DFT results

- BaAg2HfS4 in I222, orthorhombic: r²SCAN aggregate shear-wave velocity V_S 1.586 km s⁻¹, elastic-constant Debye temperature T_D 180.7 K
- FeRu3Si4 in Im-3m, cubic: GGA-PBEsol aggregate shear-wave velocity V_S 3.770 km s⁻¹, elastic-constant Debye temperature T_D 550.0 K
- CuAgBr2Cl2 in C2: r²SCAN+D3(BJ) (remark: not the ground state; doubtful) aggregate shear-wave velocity V_S 1.365 km s⁻¹, elastic-constant Debye temperature T_D 155.5 K
- MgGe4Se5 in C2/m: GGA-PBEsol aggregate shear-wave velocity V_S 2.803 km s⁻¹, elastic-constant Debye temperature T_D 332.7 K